## amorphous SiO2 with 4.1 OH per nm², reaction O-H* + Hf(MeCp)2Me2 → O-Hf(MeCp)2Me* + CH4 (Hf(MeCp)2Me2 = dimethylbis(methylcyclopentadienyl)hafnium) at a full inhibitor layer of acetic acid (bound by AcOH + OH* → C2H3O2* + H2O; 3.4 per nm²), less one molecule per cell,, 1.45 nm² cell
rev-vdW-DF2//r²SCAN+rVV10 results
remark: not checked against measurements; an unconfirmed saddle; one patch of a glass that a learned potential made; the slab has a lower form
transition-state energy (relative to the separated reactants): 0.01 eV
activation barrier (from the adsorbed state): 0.72 eV
shift of the transition-state energy by the inhibitor (inhibited less uninhibited surface, each at its best site): 0.46 eV

## glassy InGaZnO₄, Ga atom (with a share of the trapped electrons; neighbours O at 1.88, 1.90, 2.05 and 2.16 Å; nearest metal Zn at 2.91 Å; 1.86 Å from the defect) at an O vacancy (charge 0; the missing O was bonded to 1 In, 1 Ga and 1 Zn; nearest metals Zn at 1.6 Å, Ga at 1.9 Å, In at 1.9 Å, Ga at 2.6 Å and Ga at 3.0 Å)
HSE06 ΔSCF on r²SCAN geometries results
remark: not checked against measurements; a learned potential made the glass
core-level Ga 2p binding-energy shift (relative to its element's mean in the defect-free film): -0.56 eV

## Si, vanadium interstitial defect, charge +1, spin 2, about D2d symmetry, nucleus: Si with 4 Si at 2.35 to 2.36 Å, 6.1 Å from the atom with the most spin, mean of 8 alike
PBEsol on HSE06 geometries results
remark: the ground state is unsure; not a gapped ground state in this method; the isotropic part lacks core polarization
isotropic ²⁹Si hyperfine coupling a: -2.25 MHz
axial ²⁹Si hyperfine coupling b (A∥ = a + 2b): -0.19 MHz

## HfO₂ (No. 14), baddeleyite cell with a < b < c and monoclinic angle 100°, strained equibiaxially in tension in (100), out-of-plane dimension free to relax
r2SCAN meta-GGA results
strain energy (at 0.8% biaxial strain): 2.0 meV/atom
strain energy (at 2% biaxial strain): 12.0 meV/atom
strain energy (at 3% biaxial strain): 26.4 meV/atom
strain energy (at 4% biaxial strain): 45.4 meV/atom
strain energy (at 4.8% biaxial strain): 62.7 meV/atom
strain energy (at 5% biaxial strain): 67.5 meV/atom

## bare ruthenium(0001), reaction [C6H15O3Si]* + Ru(PhEt)(Et-chd) → [C6H15O3Si]Ru(PhEt)* + Et-chd (Ru(PhEt)(Et-chd) = (1-ethyl-1,4-cyclohexadiene)(ethylbenzene)ruthenium) at a full inhibitor layer of trimethoxy(propyl)silane (bound by Si(nPr)(OMe)3 → SiC6H15O3* + ½ H2; 1.9 per nm²), 1.57 nm² supercell, gas pressure 10 Pa
transition-state theory on r²SCAN+rVV10 results
remark: not checked against measurements; from a constrained structure, not a true saddle; the products lie above the transition state; with estimated vibrations
Arrhenius activation energy of the reaction from the adsorbed state (250 °C): 2.43 eV
log10 of the prefactor of the reaction from the adsorbed state in s⁻¹ (250 °C): 15.0
log10 of the rate constant of the reaction from the adsorbed state in s⁻¹ (250 °C): -8.4
log10 of the reaction probability per collision (250 °C): -23.6